First-principles data

With r²SCAN, we obtain for hexagonal intermetallic Mg₇Sn (P6̄m2) a ħω_p (intraband, unscreened) of 5.80 eV, a minimum Drude plasma frequency over polarization directions of 5.66 eV, a lowest-energy plasmon of 11.62 eV, a −ε′/ε″ (633 nm) of 1.9, a solar absorptance α_s (opaque) of 15 % and a light transmittance τ_v of a 10 nm layer of 18 %.
Calculations on Ca2CrWO6 (P-1) with r2SCAN+U shifted to the HSE06 gap yield a RI at 589 nm (vibration direction 36° from a) of 2.36, a RI at 589 nm (37° from the c axis) of 2.41 and a refractive index for 589 nm light polarised at an angle of 39° to the b-axis of 2.49.